{"compound": "BaRh₄Sn₆", "space_group": "P-6m2, no. 187", "method": "r2SCAN, from the optical spectrum", "conduction-electron plasma energy [eV]": 3.50}
{"compound": "LiSrBi₂Br", "space_group": "P4/nmm, no. 129", "method": "r2SCAN+rVV10, from the optical spectrum", "conduction-electron plasma energy [eV]": 5.16}
{"compound": "HfWSi", "space_group": "F-43m, no. 216", "method": "r2SCAN, from the optical spectrum", "conduction-electron plasma energy [eV]": 3.15}
{"compound": "NaSrNiGa", "space_group": "Cmcm, no. 63", "method": "r2SCAN, from the optical spectrum", "conduction-electron plasma energy [eV]": 3.47}
{"compound": "CaPdP", "space_group": "P6₃/mmc, no. 194", "method": "r2SCAN, from the optical spectrum", "conduction-electron plasma energy [eV]": 5.20}
{"compound": "LiZn₂Ga", "space_group": "Fm-3m, no. 225", "method": "r2SCAN, from the optical spectrum", "conduction-electron plasma energy [eV]": 7.44}
{"compound": "K₃H₂", "space_group": "P-3m1, no. 164", "method": "r2SCAN, from the optical spectrum", "conduction-electron plasma energy [eV]": 2.16}
{"compound": "LiPd₃Al₆", "space_group": "P-3m1, no. 164", "method": "r2SCAN, from the optical spectrum", "conduction-electron plasma energy [eV]": 7.19}
{"compound": "Pb₂MgReO₆", "space_group": "Fm-3m, no. 225", "method": "r2SCAN, from the optical spectrum", "conduction-electron plasma energy [eV]": 2.34}
{"compound": "BaGe", "space_group": "Cmcm", "method": "r2SCAN, from the optical spectrum", "conduction-electron plasma energy [eV]": 1.85}
{"compound": "AlB2-type ZrB2", "space_group": "P6/mmm", "system": "wavelength: 633, thickness: 10", "method": "PBEsol, from the optical spectrum", "conduction-electron plasma energy [eV]": 4.43}
{"compound": "CuAu₂Sn₃Sb₃", "space_group": "R3m, no. 160", "method": "r2SCAN, from the optical spectrum", "conduction-electron plasma energy [eV]": 6.00}
{"compound": "MgPdSn", "space_group": "P6₃mc, no. 186", "system": "wavelength: 633, thickness: 10", "method": "PBEsol, from the optical spectrum", "conduction-electron plasma energy [eV]": 6.60}
{"compound": "W₅SiB₂", "space_group": "I4/mcm, no. 140", "system": "wavelength: 633, thickness: 10", "method": "PBEsol, from the optical spectrum", "conduction-electron plasma energy [eV]": 5.15}
{"compound": "LiPdGa₂", "space_group": "Fm-3m, no. 225", "method": "r2SCAN, from the optical spectrum", "conduction-electron plasma energy [eV]": 7.24}
{"compound": "RaAc₂Te₃S₃", "space_group": "C2/m, no. 12", "method": "r2SCAN+rVV10, from the optical spectrum", "conduction-electron plasma energy [eV]": 5.25}
{"compound": "Y₂IrBr₂", "space_group": "P6₃/mmc, no. 194", "method": "r2SCAN, from the optical spectrum", "conduction-electron plasma energy [eV]": 2.55}
{"compound": "LiTcSn₄", "space_group": "I4/mcm, no. 140", "method": "r2SCAN+rVV10, from the optical spectrum", "conduction-electron plasma energy [eV]": 2.98}
{"compound": "MgAgAl", "space_group": "Pnma, no. 62", "method": "r2SCAN, from the optical spectrum", "conduction-electron plasma energy [eV]": 5.85}
{"compound": "CaNi₂Si₂", "space_group": "I4/mmm, no. 139", "method": "r2SCAN, from the optical spectrum", "conduction-electron plasma energy [eV]": 5.86}
{"compound": "Au₃Cd", "space_group": "Pm-3m, no. 221", "method": "r2SCAN, from the optical spectrum", "conduction-electron plasma energy [eV]": 8.73}
{"compound": "LiMgPd₂Sb₂", "space_group": "P-4m2, no. 115", "system": "wavelength: 633, thickness: 10", "method": "PBE, from the optical spectrum", "conduction-electron plasma energy [eV]": 6.30}
{"compound": "SnSbTe", "space_group": "P3m1, no. 156", "method": "r2SCAN, from the optical spectrum", "conduction-electron plasma energy [eV]": 8.06}
{"compound": "CaPtSi", "space_group": "P2₁/c, no. 14", "method": "r2SCAN, from the optical spectrum", "conduction-electron plasma energy [eV]": 2.68}